Computed values

LaRh2As2 (P4/nmm), (001) plane strained biaxially by +1.5% / PBE / volume 19.2 Å³ per atom
Co2GeSi2 (I4/mmm) / MACE-MPA-0 (machine-learned potential) / bulk modulus 123 GPa
Cr2CoGa (Fm-3m), under an applied pressure of 6 GPa / optB88-vdW / density of states within about 0.2 eV of the Fermi level 1.133 states/eV per atom / mean Fermi velocity 1.879 10⁵ m/s / spin polarisation near the Fermi level 48.04 % / largest spin moment on one atom 2.135 μB
KMgSb (P4/nmm) / PET-OMat-S (machine-learned potential) / lowest optical phonon at the zone centre (negative if imaginary) 73.49 cm⁻¹